First-principles data

Compound	Symmetry	System	Functional	Remark	Result
InGaZnO4 (amorphous, low density, 4.75 g/cm³)	-	O atom (bonded to 2 In and 2 Ga; 3.91 Å from the defect) at interstitial H (charge -1; as H on metal; nearest metals Ga at 1.6 Å, In at 2.9 Å, Zn at 2.9 Å, In at 3.1 Å and Zn at 3.1 Å)	LAK on r²SCAN geometries	such values missed their lab check; a learned potential made the glass; the structure isn't a minimum in HSE06; usually not the lowest form at this charge; includes a lasting rearrangement of the glass	¹⁷O quadrupole coupling C_Q (eQV_zz/h) -3.42 MHz
Si dangling bond with mixed back-bonding (two C, one N) near nitrided-SiO2-covered 4H-SiC(11-20)	-	0.6 Å into the 4H-SiC from interface 2, total charge -1, reaction: Si-H + H in a bond of the channel → bare Si + H2	r²SCAN + harmonic transition-state theory	one path at one site in one model; the bonds that change differ from those named; only H's modes are counted, with one too many at the saddle; no tunnelling; the same calculation in HSE06 missed its lab check	k_H/k_D for the forward reaction at 125 °C 1.4; k_H/k_D for the forward reaction at 400 °C 1.1; k_H/k_D for the reverse reaction at 125 °C 1.5; k_H/k_D for the reverse reaction at 400 °C 1.4
gaseous GeCl3(NH2)	-	name: aminotrichlorogermane	ωB97M-V//ωB97X-D3(BJ)	-	N 2p component of the MO emptied upon vertical ionization 80 %; Cl 3p component of the MO emptied upon vertical ionization 16 %; RMS radius of the vertically ionized orbital 1.6 Å
organosilicate glass (SiCOH) with 25% of its bridges as Si-CH2-Si (Si32C16O48H32 model)	-	reaction Si-O + HF → Si-F + H-O of one molecule with one Si-O bond, single typical site: bond length 1.62 Å, Si under attack with 4 O neighbors, departing O with 2 Si neighbors and a bond angle of 144°	transition-state theory on r²SCAN+rVV10	not checked against measurements; the glass is a bond-switching model; no tunnelling or back reaction	common logarithm of the preexponential factor A in s⁻¹ (T = 900 °C, zero-point contribution included) 11.7
Si adatom on CrB-structured LuSi(010) with Lu termination	-	unreconstructed surface, lowest-energy termination	PBEsol	not checked against measurements; this ideal face wouldn't be stable in equilibrium	ΔE_f^eff vs. stoichiometric bulk at 300 °C -0.30 eV
Br substituting for one Al atom at a depth of 2.8 Å in Al-terminated RuAl(100)	-	-	rev-vdW-DF2	-	h_Br above the clean-surface top atomic plane -2.95 Å; off-center displacement of Br 0.13 Å; minimum Br–Ru interatomic distance 2.49 Å; minimum Br–Al interatomic distance 2.93 Å; Bader charge on Br -0.20 e; maximum atomic displacement d_max in the host 0.09 Å
charge-compensated wurtzite GaN with 4.17% of the cation sites and 4.17% of the N sites vacant	-	stress-free Ga46N46 supercell, lowest-barrier unconstrained polarization reversal pathway found in 48 f.u.	r2SCAN	not checked against measurements	ferroelectric switching barrier 83.2 meV per formula unit
wurtzite AlN containing 16.7 at.% yttrium relative to total cations	-	biaxially strained (-3%) (0001) film, single Al40Y8N48 SQS, coherent polarization reversal through the layered hexagonal phase	PBEsol	-	half of the polarisation reversal 2P_s along the c-axis 135.8 μC cm⁻²
cerium-doped ZrO2 in the polar Pca2_1 phase, Ce on 6.25% of cation sites	-	(111) film under -3% biaxial strain, one quasirandom Zr30Ce2O64 supercell, lowest of the unconstrained polarization-reversal paths found, 32 f.u. reversed	LDA	not checked against measurements; the path passes a structure below both polar states	ferroelectric switching barrier 2.1 meV per formula unit
amorphous HfO2 with 6.7 OH per nm², carrying the product of O-H* + RuO4 → O-RuO3(OH)*	-	reaction RuO3(OH)* + H2 → RuHO2(OH)2*, 1.19 nm² cell	rev-vdW-DF2//r²SCAN+rVV10	not checked against measurements; one patch of a glass that a learned potential made; other bonds change too	ΔE, separated reactants → adsorbed products -0.21 eV
surface step NH* + O* → OH* + N* over Al/Sc-terminated Al3Sc(111)	-	-	RPBE//rev-vdW-DF2	not checked against measurements	Δ_rE for separately adsorbed species 1.53 eV
the reaction SiCl* → Cl* + Si* on Si-terminated C49-TiSi2(021) (axes a < c < b)	-	-	rev-vdW-DF2	not checked against measurements	Δ_rE for separately adsorbed species -0.18 eV
polar Pca2₁ phase of ZrO2 with 12.5 cat.% Ga and F on 6.25% of anion sites	-	no applied stress, one quasirandom Zr28Ga4O60F4 supercell, single-domain homogeneous reversal, Pbcm-mediated, O crossing from one side of the cation planes to the other	PBEsol	not checked against measurements	ferroelectric switching barrier 133.6 meV per formula unit; energy difference between the reversed and initial states at fixed dopant positions 14.5 meV per formula unit; half of the polarisation reversal 2P_s along the c-axis 74.7 μC cm⁻²
gas-phase ion-pair formation e⁻ + iPrCpH → C7H9⁺ (SMILES C[CH]C1=CC=CC1) + CH3⁻ + e⁻	-	parent molecule: 1-isopropylcyclopentadiene	ωB97M-V//ωB97X-D3(BJ)	not checked against measurements	thermodynamic threshold energy at 0 K 9.37 eV
TiN(100) (clean surface)	-	O atom (bonded to C and Si, and to Ti of the surface) of intact adsorbed SiMe3(OMe), 0.86 nm⁻² coverage	PBEsol ΔSCF on r²SCAN+rVV10 geometries	its lab check passed, but had no case like this; the hole is probably overscreened in this small cell	Fermi-referenced O 1s XPS binding energy calibrated to a single measured peak 533.98 eV
net reaction MoCl4(gas) + 4 HI(gas) → Mo(solid) + 2 I2(gas) + 4 HCl(gas)	-	-	CCSD(T) with measured sublimation enthalpies	-	heat of reaction at 298 K (ΔH) -0.22 eV
Si	-	Ir interstitial, charge 0, spin 1/2, about Cs symmetry, nucleus: Si with 4 Si at 2.33 to 2.53 Å and 1 Ir at 2.38 Å, 4.69 Å from the atom with the most spin	r²SCAN on HSE06 geometries	-	spin-up minus spin-down electron count in the atom's Voronoi cell 0.123 electrons
amorphous SiO2 (OH/Si = 1/6, modeled as Si36O75H6)	-	reaction Si-OH + H2 → Si-H + H2O of one molecule with one Si-OH bond, at one 1.61 Å bond picked as typical, with the attacked Si bonded to 4 O, and the leaving O to 1 H and 1 Si at an angle of 127° to the bond, in the product	r²SCAN+rVV10	the glass is a bond-switching model	net atomic charge on the attacked Si (Bader) 3.12 e; Bader charge of the molecule's attacking hydrogen -0.65 e
fluorosilicate glass (SiOF) with 7 atomic percent fluorine (model composition Si36F8O68)	-	reaction Si-O + H2 → Si-H + H-O of one molecule with one Si-O bond, one site chosen for a low TS energy: bond length 1.62 Å, Si under attack bound to 1 F and 3 O, departing O bound to 2 Si, ∠Si–O–Si = 122°	r²SCAN on r²SCAN+rVV10 geometries	not checked against measurements; the glass is a bond-switching model	encounter complex energy relative to the infinitely separated molecule and glass 0.02 eV
a-In-Zn-O (cation ratio In:Zn = 1:2)	-	84 O atoms, pristine, quenched model 2	r2SCAN	not checked against measurements; a learned potential made the glass	standard deviation of per-atom O 1s binding-energy shifts in the initial-state approximation 0.32 eV; lowest initial-state O 1s BE shift relative to the site average -1.01 eV; max. initial-state O 1s BE shift (vs. the mean of these O atoms) 0.76 eV
GaN (P63mc) with Cd on 2.08% of the Ga sites (9.2×10²⁰ cm⁻³)	-	periodic array of neutral dopants, at the undoped r2SCAN lattice, no spin-orbit coupling	TASK on r²SCAN geometries	not checked against measurements; the mass is rough, as the band is strongly mixed	folding-corrected band slope dE/dk at the Fermi surface relative to the undoped band's 0.77
a-In-Zn-O (cation ratio In:Zn = 1:3)	-	O atom (bonded to 4 Zn at 1.91 to 2.00 Å), pristine, quenched model 1	r²SCAN with semicore states	such values missed their lab check; a learned potential made the glass	¹⁷O quadrupole coupling C_Q (eQV_zz/h) 1.86 MHz
a-Ga-Zn-O (cation ratio Ga:Zn = 2:1)	-	Ga atom (neighbours O at 1.85, 1.85, 1.86 and 1.87 Å; nearest metal Zn at 2.82 Å; 7.81 Å from the defect) at an O vacancy holding one H (charge 0; as H on metal; the missing O was bonded to 2 Ga and 1 Zn; nearest metals Ga at 1.9 Å, Ga at 2.0 Å, Zn at 2.1 Å, Ga at 2.6 Å and Zn at 3.1 Å)	LAK on r²SCAN geometries	a learned potential made the glass; this form is never the stable one in HSE06	s contribution to the local spin moment in the PAW sphere 0.004 electrons; p-projected spin density integrated over the atomic PAW sphere 0.005 electrons; spin-up minus spin-down d occupation in the atom's PAW sphere 0.001 electrons
IrH(PF3)2* ⟶ Ir(PF3)2* + H* at the Si-terminated (011) facet of IrSi (lattice constants b < a < c)	-	-	r²SCAN+rVV10//rev-vdW-DF2	the same calculation in rev-vdW-DF2 missed its lab check	E_a from the adsorbed reactant 0.54 eV
pristine (010) facet of Pnma NiSi (smallest lattice constant b)	-	Br atom (bonded to Si of the surface; one of 2 alike) of reacted Br2 (split into 2 × Br (on Si)), 0.89 nm⁻² coverage	r²SCAN+rVV10	the thin slab distorts; the surface is metastable, as it has a lower form; other products may be lower	interatomic distance of the Br-Si bond (adsorbate to substrate) 2.26 Å; height above the topmost non-hydrogen atom of the adsorbate-free surface 2.2 Å
BN	F-43m	interstitial Mg, charge +2, no free-carrier scattering, 1e20 defects/cm³	r²SCAN + T-matrix and Boltzmann transport	this method missed its lab check on dopants that give free carriers; the defect's scattering is probably a little low	phonon thermal conductivity degradation (T = 300 K) 64 %; additional thermal resistivity at 300 K 2.2 m K/kW
4H-polytype SiC, (0001) surface with bilayer steps, remaining dangling bonds terminated by H	-	reaction BH2* → BH* + H* (decomposition of an adsorbed fragment; the group's H moves to a surface C atom that is two bonds from its site) at two neighbouring atoms of a step's edge (C-BH2 and bare C), 2.62 nm² surface cell	r²SCAN+rVV10	other bonds change too	ZPE correction to the reaction energy 0.09 eV
a-In–Ga–Zn–O with cation ratio In:Ga:Zn = 10:1:1	-	O atom (bonded to 2 In and 1 Ga; 3.53 Å from the defect) at interstitial H (charge -1; as a hydroxyl; nearest metals Zn at 2.5 Å, In at 2.6 Å, In at 2.6 Å, In at 3.0 Å and In at 3.3 Å)	LAK on r²SCAN geometries	such values missed their lab check; a learned potential made the glass; it may ionize in a larger cell; metals trap two of the electrons, and in HSE06 such forms are almost never as stable as charge +1	¹⁷O quadrupole coupling C_Q (eQV_zz/h) 4.27 MHz
indium–tungsten neutral-atom pair in isolation	-	lowest potential curve found, separated-atom asymptote set to zero	scalar-relativistic PBE0	not checked against measurements	interaction potential at an internuclear distance of 0.4 Å 8042.4 eV; interaction potential at an internuclear distance of 0.45 Å 5546.3 eV; interaction potential at an internuclear distance of 0.5 Å 3936.5 eV; interaction potential at an internuclear distance of 0.6 Å 2138.9 eV; interaction potential at an internuclear distance of 0.7 Å 1224.9 eV; interaction potential at an internuclear distance of 0.8 Å 718.1 eV
monolayer MoSe2 on a polar monolayer of α-In2Se3-type Ga2Se3	-	2×2 on √3×√3 cells, rotated by 30°, the polar layer strained to fit, the polar layer's dipole towards MoSe2, which lies on its fourfold side	rev-vdW-DF2 with spin-orbit coupling	not checked against measurements	VBO (MoSe2 − polar layer) -0.315 eV; valence-band maximum (VBM) energy of MoSe2 aligned to the vacuum beneath the polar layer -6.467 eV
bare monoclinic ZrO2(-111)	-	C atom (bonded to 3 H and N; one of 5 alike) of intact adsorbed HfCp(NMe2)3, coverage 0.75 per nm²	r²SCAN ΔSCF on r²SCAN+rVV10 geometries	its lab check passed, but had no case like this	C 1s BE (vs. E_vac of the adsorbate-free surface, one-point calibration to experiment) 290.24 eV
H2S on GaAs(100) (2×2) with As dimers each bearing a single H	-	intact molecule, surface coverage 0.78 nm^-2	ωB97M-V//r²SCAN+rVV10	not checked against measurements	E_ad (negative values indicate attraction to the surface) -0.35 eV